With r²SCAN, we obtain for BeCu2SiS4 (I-42m) (+3% biaxial strain parallel to (100), zero out-of-plane strain) an elastic strain energy of 18.09 meV atom⁻¹ and an average in-plane stress (σxx + σyy)/2 (tensile > 0) of 5.432 GPa.
With PET-OMat-S (machine-learned potential), we obtain for weberite-type La3TaO7 (+0.5% [100] uniaxial strain) an elastic strain energy of 0.204 meV atom⁻¹ and a uniaxial stress (tension positive) of 0.854 GPa.
Calculations on hcp aluminum (P63/mmc) (uniaxial [0001] strain of +1.6%, laterally clamped) with vdW-DF3-opt1 (remark: doubtful) yield an elastic strain energy of 1.527 meV atom⁻¹.
With r2SCAN+D3(BJ), we obtain for HfSSe (P3m1) ((0001) biaxial strain, ε = -0.8%) an elastic strain energy of 1.574 meV atom⁻¹ and an average in-plane stress (σxx + σyy)/2 (tensile > 0) of -1.342 GPa.
With r²SCAN, we obtain for Mg5SSe4 (Immm) (+1.2% [010] uniaxial strain) an elastic strain energy of 0.924 meV atom⁻¹ and a uniaxial stress (tension positive) of 1.256 GPa.
With MACE-MPA-0 (machine-learned potential), we obtain for Ga2Al3P3As2 (R3m) ((0001) biaxial strain, ε = +0.5%) an elastic strain energy of 0.606 meV atom⁻¹ and an average in-plane stress (σxx + σyy)/2 (tensile > 0) of 0.881 GPa.
Calculations on SrLaPSe (R3m) (+1.6% biaxial strain parallel to (0001), zero out-of-plane strain) with r²SCAN yield an elastic strain energy of 6.244 meV atom⁻¹ and an average in-plane stress (σxx + σyy)/2 (tensile > 0) of 2.047 GPa.
Calculations on Ga5PAsSb3 (R3m) ((10-10) biaxial strain, ε = -0.8%) with PET-OMAD-S (machine-learned potential) yield an elastic strain energy of 1.133 meV atom⁻¹ and an average in-plane stress (σxx + σyy)/2 (tensile > 0) of -0.892 GPa.
With LDA, we obtain for BSi2As (I-42d) ((100) biaxial strain, ε = +0.5%) an elastic strain energy of 0.530 meV atom⁻¹ and an average in-plane stress (σxx + σyy)/2 (tensile > 0) of 1.102 GPa.
Calculations on cubic Hf3N4 (I-43d) (-3% uniaxial strain along [110]) with PET-MAD-S 1.6 (machine-learned potential) yield an elastic strain energy of 8.667 meV atom⁻¹ and a uniaxial stress (tension positive) of -8.893 GPa.
With r²SCAN, we obtain for lithium nitride (Pm-3m) (+2% [001] uniaxial strain) an elastic strain energy of 1.294 meV atom⁻¹ and a uniaxial stress (tension positive) of 2.251 GPa.
With GGA-PBEsol, we obtain for TiSiC2 (P-4m2) (+1.6% uniaxial strain along [100]) an elastic strain energy of 2.591 meV atom⁻¹ and a uniaxial stress (tension positive) of 4.449 GPa.
Calculations on Ca2BiBr (R-3m) (uniaxial [0001] strain of +2%, laterally clamped) with LDA yield an elastic strain energy of 1.509 meV atom⁻¹ and a uniaxial stress (tension positive) of 0.787 GPa.
With GGA-PBEsol, we obtain for HfTiNb8 (Cmmm) ((010) biaxial strain, ε = +3%) (remark: doubtful) an elastic strain energy of 9.608 meV atom⁻¹.
With PET-OMat-S (machine-learned potential), we obtain for Ti6Nb3NiPd2 (Cmmm) (sheared by +1.12% between the [100] and [001] axes) an elastic strain energy of 0.362 meV atom⁻¹ and a stress in shear of 0.622 GPa.
Calculations on InGaS2Se (Cmc21) (uniaxial [010] strain of -2.25%, laterally clamped) with LDA yield an elastic strain energy of 1.691 meV atom⁻¹ and a uniaxial stress (tension positive) of -1.156 GPa.